Computed values

GeH (P-3m1) / r²SCAN+rVV10 / electron effective mass m* 0.07 m0
cubic Sr2NiWO6 (Fm-3m) / PET-OMat-S (machine-learned potential) / frequency of the highest optical mode at Γ in the computed cell 837.6 cm^-1